Compound; Symmetry; Case; Functional; Result
LaPt2Al2; P4/nmm; (103) surface; GGA-PBEsol; surface energy 1.36 J/m²
Mg2Tl2S5; P-3m1; -; HSE; calculated band gap 1.49 eV
CoBe35Se36; P1; -; r²SCAN; net moment 0.00 μB per atom
Ti2AsTe2; R-3m; -; r2SCAN+rVV10; calculated band gap 0.00 eV
MoRh2O6; P42/mnm; (110)-oriented surface; r2SCAN+rVV10; surface energy 1.41 J/m²
Hf7WP16O56; P1; -; r²SCAN; energy of formation -2.80 eV per atom
InPd6Mg; I4mm; -; r²SCAN; bulk modulus 152 GPa
anti-ThCr2Si2-type BiLa2O2; -; (102)-oriented surface; r²SCAN; work function 3.07 eV
monoclinic GeP; -; -; r2SCAN+D4; bulk modulus 33 GPa
InSe; R-3m; -; r2SCAN+rVV10; "shear modulus 15 GPa; Young's modulus 38 GPa"
NiTaB; Cmcm; (131)-oriented surface, NSP calculation; r2SCAN+rVV10; surface energy 3.40 J/m²
InZn2AgTe4; I-42m; -; r2SCAN+rVV10; "density 5.83 g/cm³; energy above competing phases 10 meV/atom; cohesive energy 2.80 eV/atom"